Computed values

TaNb2AsO10 in Pm by optB86b-vdW (remark: doubtful: it includes the strain energy of another functional's geometry) -> enthalpy of formation -2.39 eV/atom